Calculated properties

NaZr2AsTe2 (R-3m) / DFT (PBEsol) / superconducting coherence length in the clean limit: 1009 nm / λ⟨ω²⟩: 111 meV² / clean-limit London penetration depth: 81 nm / ω_ln: 12.6 meV
LuSn2 (Cmcm, #63) / DFT (PBEsol) / superconducting coherence length in the clean limit: 2483 nm / λ⟨ω²⟩: 63 meV² / clean-limit London penetration depth: 43 nm / ω_ln: 10.6 meV
Ti2AuC MAX phase / DFT (PBEsol) / superconducting coherence length in the clean limit: 133 nm / λ⟨ω²⟩: 468 meV² / relative width of the superconducting gap distribution on the Fermi surface: 43 % / clean-limit London penetration depth: 71 nm / ω_ln: 15.1 meV
LaTh2 (P4/nmm) / DFT (PBEsol) / superconducting coherence length in the clean limit: 161 nm / λ⟨ω²⟩: 57 meV² / relative width of the superconducting gap distribution on the Fermi surface: 23 % / clean-limit London penetration depth: 51 nm / ω_ln: 8.3 meV
HfTaNb4 (P2/m, #10) / DFT (PBEsol) / superconducting coherence length in the clean limit: 19 nm / λ⟨ω²⟩: 279 meV² / relative width of the superconducting gap distribution on the Fermi surface: 23 % / clean-limit London penetration depth: 54 nm / ω_ln: 12.8 meV
LiIr3 (Imm2, #44) / DFT (PBEsol) / superconducting coherence length in the clean limit: 802 nm / λ⟨ω²⟩: 141 meV² / clean-limit London penetration depth: 39 nm / ω_ln: 16.0 meV / depairing current density J_d of the defect-free crystal: 8 MA/cm²
BaTl3 (Cmcm, #63) / DFT (PBEsol) / superconducting coherence length in the clean limit: 298 nm / λ⟨ω²⟩: 32 meV² / relative width of the superconducting gap distribution on the Fermi surface: 18 % / clean-limit London penetration depth: 59 nm / ω_ln: 5.6 meV
CaPtGa2 (Cmcm, #63) / DFT (PBEsol) / superconducting coherence length in the clean limit: 1282 nm / λ⟨ω²⟩: 100 meV² / clean-limit London penetration depth: 45 nm / ω_ln: 11.6 meV